We ran HSE06 on B on C's site near the interface of SiO2 on the polar faces of 4H-SiC (6.4 Å into the 4H-SiC from interface 1, the Si face, (0001), of 4H-SiC against SiO2) (remark: one site in one model; shallow levels aren't counted) and found that its stable charge with the Fermi level at the VBM of 4H-SiC is 1 e and its stable charge with the Fermi level at the CBM of 4H-SiC is -1 e.